Computed values

Mg3Si2Te6 [P-31c]
functional: r²SCAN
modulus of rigidity: 21 GPa
elastic modulus (E): 53 GPa

rhombohedral Ba$_{2}$Pd$_{3}$Ge [R$\bar{3}$m, #166]
functional: r²SCAN
volume: 22 Å^3/atom